GW (G0W0@PBE) run on CaFBr (space group P4/nmm), on the lattice of CaFCl finished: calculated direct band gap = 7.452 eV
GLLB-SC run on wurtzite GaP (space group P63mc), -0.8% biaxial strain in the (10-10) plane finished: hole effective mass mh* harmonically averaged over directions = 0.290 m0; vs lab value: unstrained GaP (sphalerite, F-43m): hole mass = 0.67 m_e
DFT (PBEsol) run on Nb2O5 (space group Pmm2) finished: hole effective mass mh* harmonically averaged over directions = 1.900 m0
DFT (PBE) run on rock-salt SnTe (space group Fm-3m), +2% biaxial strain in the (001) plane finished: strain-induced change in total energy = 8.986 meV per atom, avg. in-plane stress (+ = tension) = 2.030 GPa
r2SCAN meta-GGA run on monoclinic GeN4SiSn (space group Pm) finished: effective mass of electrons = 0.27 m0
PBE+D3(BJ) run on hexagonal GaInSSe (space group P-6m2) finished: calculated direct band gap = 0.656 eV
SevenNet-0 (machine-learned potential) run on cubic vanadium carbide finished: second-order elastic constant C11 = 376.4 GPa, second-order elastic constant C12 = 245.3 GPa, second-order elastic constant C44 = -18.30 GPa
DFT (PBEsol) run on brannerite-type thorium titanate, uniaxial [001] strain of +3%, laterally clamped finished: lowest zone-center optical phonon frequency (negative if imaginary) = 103.2 cm⁻¹
GFN1-xTB (tight binding) run on hexagonal BN (boron nitride) (space group P-6m2), +3% equibiaxial strain in (0001) finished: lowest zone-center optical phonon frequency (negative if imaginary) = 13.11 cm⁻¹
DFT (PBE) run on monoclinic Al4As2PSb (space group Pm) finished: formation energy per atom = -0.4 eV atom⁻¹
DFT (PBEsol) run on rhombohedral Bi2FeO6Ru (space group R3), -0.5% equibiaxial strain in (0001) finished: V/N = 12 Å3/atom
r2SCAN meta-GGA run on tetragonal O6TeW (space group P4mm) finished: effective mass of electrons = 0.31 m0